ScHf3C2Te2 (P-3m1), ordered P-3m1 structure with 0% unlike-atom pairs by hybrid DFT (HSE06) → density of states within about 0.4 eV of the Fermi level 0.218 states/eV per atom
MgCu2SnSe4 (I-4) by PET-OMAD-S (machine-learned potential) → shear modulus (Hill average) 19.23 GPa, Young's modulus (Hill average) 51.94 GPa, elastic constant C11 72.11 GPa, elastic constant C12 49.75 GPa, elastic constant C13 50.70 GPa, elastic constant C33 73.62 GPa
La2PbI2 (R-3m), ε_biax = -0.5% in the (001) plane by rev-vdW-DF2 → volume 39.9 Å³ per atom
In4NP2As (P3m1) by PET-MAD-S 1.6 (machine-learned potential) → lowest optical phonon at the zone centre (negative if imaginary) 38.78 cm⁻¹
Sc2InSe (R3m) by DFT (LDA) → calculated band gap 0.00 eV
PbPtN (P42/mmc) by AM05 → calculated band gap 0.00 eV
Mn2GaAl (P4/mmm) by DFT-PBEsol → density of states within about 0.2 eV of the Fermi level 0.804 states/eV per atom, mean Fermi velocity 2.471 10⁵ m/s, spin polarisation near the Fermi level -71.13 %, shear modulus (Hill average) 49.07 GPa, Young's modulus (Hill average) 134.2 GPa, elastic constant C11 180.2 GPa
Pb3ZnSe3Te (Pmm2) by WC (remark: doubtful: it includes the strain energy of another functional's geometry) → formation energy -0.27 eV per atom